First-principles data

the reactant complex of the gas-phase abstraction Co(Me-amd)2 + H → Co(CH3NC(CH3)NCH2)(Me-amd) + H2 (triplet; Me-amd: N,N'-dimethylacetamidinate) was studied in ωB97X-D3(BJ), where its length of the C–H bond that is cleaved in the reaction equals 1.10 Å, its Mayer bond order for the carbon–hydrogen bond that undergoes cleavage in the reaction equals 0.96, its internuclear distance R(H–H) of the bond created by the reaction equals 3.01 Å and its MBO(H–H) for the bond made in the reaction equals 0.00.
the product complex of the gas-phase abstraction Cu(hfac)(cod) + OH → Cu(cyclo[CH2CH2CHCHCH2CHCHCH])(hfac) + H2O (doublet; cod: 1,5-cyclooctadiene, hfac: hexafluoroacetylacetonate) was studied in ωB97X-D3(BJ), where its length of the C–H bond that is cleaved in the reaction equals 3.09 Å, its Mayer bond order for the carbon–hydrogen bond that undergoes cleavage in the reaction equals 0.00, its r_O–H (bond formed during the reaction) equals 0.97 Å and its MBO(O–H) for the bond formed during the reaction equals 1.00.
Within ωB97X-D3(BJ), the reactant complex of the gas-phase abstraction Rh(EtCp)(CO)2 + Br → Rh(cyclo[C(CHCH3)CHCHCHCH])(CO)2 + HBr (doublet) is found to have a length of the C–H bond that is cleaved in the reaction of 1.10 Å, a Mayer bond order for the carbon–hydrogen bond that undergoes cleavage in the reaction of 0.93, a r_Br–H (bond formed during the reaction) of 3.56 Å and a MBO(Br–H) for the bond formed during the reaction of 0.00.
Within ωB97X-D3(BJ), the gas-phase abstraction Ti(CH3CH(CH3)O)4 + CH3 → Ti(CH3CH(CH3)O)3(CH3C(CH3)O) + CH4 is found to have a first reactant's reacting C–H bond length of 1.11 Å, a C–H Mayer bond order in the first reactant (reacting bond) of 0.93, a first reactant's Hirshfeld charge on titanium of 0.60 e and a q_Hirshfeld(C) at the reaction site in the first reactant of 0.04 e.
the gas-phase abstraction Ir(EtCp)(CO)2 + NH2 → Ir(cyclo[C(CHCH3)CHCHCHCH])(CO)2 + NH3 was studied in ωB97X-D3(BJ), where its first reactant's reacting C–H bond length equals 1.10 Å, its C–H Mayer bond order in the first reactant (reacting bond) equals 0.94, its first reactant's Hirshfeld charge on iridium equals 0.04 e and its q_Hirshfeld(C) at the reaction site in the first reactant equals -0.07 e.
Within ωB97X-D3(BJ), the gas-phase abstraction step Al(CH3CH(CH3)O)(CH3)2 + CF3 → Al(CH3CH(CH2)O)(CH3)2 + CHF3 is found to have a first reactant's reacting C–H bond length of 1.10 Å, a C–H Mayer bond order in the first reactant (reacting bond) of 0.97, a first reactant's Hirshfeld charge on aluminum of 0.61 e and a q_Hirshfeld(C) at the reaction site in the first reactant of -0.12 e.
the transition state of the gas-phase abstraction Cu(dmap)2 + CH3 → Cu(CH3N(CH3)CHCH(CH3)O)(dmap) + CH4 (singlet path; dmap: 1-dimethylamino-2-propoxide) was studied in ωB97X-D3(BJ), where its length of the breaking C–H bond equals 1.72 Å, its MBO(C–H) for the breaking bond equals 0.25, its C-H distance (forming bond) equals 2.25 Å and its Mayer bond order (MBO) of the C–H bond being formed equals 0.08.
the gas-phase abstraction Rh(MeCp)(chd) + O → Rh(cyclo[C(CH2)CHCHCHCH])(chd) + OH (chd: 1,3-cyclohexadiene) was studied in ωB97X-D3(BJ), where its first reactant's reacting C–H bond length equals 1.10 Å, its C–H Mayer bond order in the first reactant (reacting bond) equals 0.96, its first reactant's Hirshfeld charge on rhodium equals 0.33 e and its q_Hirshfeld(C) at the reaction site in the first reactant equals -0.11 e.
the gas-phase abstraction Ru(PhEt)(chd) + F → Ru(cyclo[C(CH2CH2)CHCHCHCHCH])(chd) + HF (PhEt: ethylbenzene, chd: 1,3-cyclohexadiene) was studied in ωB97X-D3(BJ), where its first reactant's reacting C–H bond length equals 1.10 Å, its C–H Mayer bond order in the first reactant (reacting bond) equals 0.97, its first reactant's Hirshfeld charge on ruthenium equals 0.32 e and its q_Hirshfeld(C) at the reaction site in the first reactant equals -0.12 e.
the pre-reaction complex for the gas-phase abstraction reaction Ta(CH3)3Cl2 + OH → Ta(CH2)(CH3)2Cl2 + H2O (doublet) was studied in ωB97X-D3(BJ), where its length of the C–H bond that is cleaved in the reaction equals 1.10 Å, its Mayer bond order for the carbon–hydrogen bond that undergoes cleavage in the reaction equals 0.94, its r_O–H (bond formed during the reaction) equals 2.78 Å and its MBO(O–H) for the bond formed during the reaction equals 0.00.
Within ωB97X-D3(BJ), the gas-phase abstraction Ti(CH3)2Cp2 + Cl → Ti(CH2)(CH3)Cp2 + HCl is found to have a first reactant's reacting C–H bond length of 1.10 Å, a C–H Mayer bond order in the first reactant (reacting bond) of 0.91, a first reactant's Hirshfeld charge on titanium of 0.34 e and a q_Hirshfeld(C) at the reaction site in the first reactant of -0.28 e.
the transition state of the gas-phase abstraction Rh(EtCp)(chd) + F → Rh(cyclo[C(CHCH3)CHCHCHCH])(chd) + HF (doublet path; chd: 1,3-cyclohexadiene) was studied in ωB97X-D3(BJ), where its length of the breaking C–H bond equals 1.35 Å, its MBO(C–H) for the breaking bond equals 0.51, its F-H distance (forming bond) equals 1.18 Å and its Mayer bond order (MBO) of the F–H bond being formed equals 0.43.
the gas-phase oxidative addition Ru(PF3)4 + CH4 → RuH(CH3)(PF3)4 was studied in ωB97X-D3(BJ), where its C–H distance in the product (broken bond) equals 2.69 Å, its Mayer bond order of the broken C-H bond in the product equals 0.00, its Ru-C distance in the product (new bond) equals 2.20 Å, its Ru-C Mayer BO (bond formed, product) equals 0.83, its Ru-H distance in the product (new bond) equals 1.63 Å and its Ru-H Mayer BO (bond formed, product) equals 0.79.
the transition state of the gas-phase abstraction Sc(N(CH3)2)3 + H → Sc(CH3NCH2)(N(CH3)2)2 + H2 (doublet path) was studied in ωB97X-D3(BJ), where its length of the breaking C–H bond equals 1.27 Å, its MBO(C–H) for the breaking bond equals 0.58, its H–H bond-forming distance equals 1.27 Å and its Mayer bond order for the newly forming hydrogen–hydrogen bond equals 0.27.